DFT results

Ba4 Cu1 Pt2 Zn1 (P6̄m2, hexagonal) by r2SCAN+rVV10 => K0 22 GPa
Al1 Ti1 Zn2 (P4/mmm, tetragonal) by r²SCAN => K0 116 GPa
Y6AgS4 (Cmcm) by r²SCAN => K0 84 GPa
Pt2 Sb1 (Cmc2₁, orthorhombic) by r²SCAN => K0 170 GPa
B2 V2 Zr1 (I4/mmm, tetragonal) by r²SCAN => K0 217 GPa
Ba1 Ni1 Si1 (Cmce, orthorhombic) by r²SCAN => K0 59 GPa
Ga4 Pt1 Rh3 Sr2 (P4̄m2, tetragonal) by r²SCAN => K0 108 GPa
TlBF4 (Pnma) by r²SCAN => K0 22 GPa [measured: bulk modulus = 16.8 GPa]